First-principles data

Within HSE06 hybrid DFT, PdIrGe2 [Pmc21] is found to have a calculated energy band gap of 0.00 eV.

Ga3AlAsSb3 [Pmm2] was studied in SevenNet-0 (machine-learned potential), where its lowest ω_opt(Γ) (< 0 if imaginary) equals 51.59 cm⁻¹.

the bismuth telluride BiTe3 [P4/mmm, tetragonal] was studied in r2SCAN meta-GGA, where its lowest ω_opt(Γ) (< 0 if imaginary) equals 40.55 cm⁻¹.

LaIn2AuO6 [P-1] was studied in HSE06 hybrid DFT, where its calculated energy band gap equals 3.56 eV.

Within HSE06 hybrid DFT, the titanium vanadium aluminum nitride TiVAlN [P-6m2, hexagonal] (at the lattice parameters of TiTaAlN) is found to have a calculated energy band gap of 0.00 eV.

Within r2SCAN meta-GGA, the rubidium barium arsenide RbBaAs [P4/nmm, tetragonal] (remark: doubtful: two programs disagree under PBEsol) is found to have a reciprocal of the direction-averaged inverse hole effective mass of 1.546 mₑ.

Within HSE12, CH2N4 [P1, triclinic] is found to have a calculated smallest direct gap of 7.258 eV.

Within MACE-MPA-0 (machine-learned potential), CdHg2ZnTeS3 [Cm, monoclinic] is found to have a heat of formation of -0.34 eV per atom.

Within DD-r2SCANH, the gold cadmium aluminum sulfide AuCdAlS3 [Cm, monoclinic] is found to have a calculated energy band gap of 1.83 eV.

Ca3BrCl5 [Amm2, orthorhombic] was studied in DFT-LDA, where its me* equals 0.99 mₑ.

Within DFT-LDA, Mg2ScNi3 intermetallic [P4/mmm, tetragonal] is found to have an electronic density of states near the Fermi level (within about 0.2 eV) of 0.582 states/eV per atom.

Within r2SCAN meta-GGA, Ti4GaN2S [P-6m2, hexagonal] (at the lattice parameters of Ti4GaC2S) is found to have a phonon-limited basal-plane resistivity at 300 K of 30.44 μΩ-cm, a c-axis ρe-ph at 300 K of 89.04 μΩ-cm, an electron-phonon coupling constant λ of 0.504 and an electron mean free path λ (300 K) of 3.834 nm.